| compound | symmetry | functional | calculated direct gap Eg,dir [eV] |
|---|---|---|---|
| BaCaBeSb₂ | Cmc2₁, #36 | r²SCANh+SOC | 0.931 |
| GeO | I4/m | r²SCAN+rVV10 | 2.077 |